{"formula": "In4GaAl3P8", "sg": "P-4m2, tetragonal", "xc": "BLYP", "effective mass of electrons [m0]": 0.09}
{"formula": "RhGaS", "sg": "Pmn21", "xc": "GAM", "effective mass of electrons [m0]": 0.77}